Computed values

We ran RPBE on r2SCAN+rVV10 geometries on 1T-HfS2 monolayer, free-standing, with one top-side S point vacancy and one Co atom (remark: not checked against measurements) and found that its activation energy for passing through the sheet from above, starting from the landing site is 1.30 eV and its permeation barrier through the sheet from the lower side, relative to the adsorption site where the atom lands is 2.20 eV.
We ran r2SCAN+rVV10 on one Sn atom on free-standing pristine monolayer 1T-SnS2 (remark: not checked against measurements; may not be converged; the highest hop lies on one face, not in the crossing) and found that its energy barrier for passing through the monolayer from the landing site is 1.88 eV.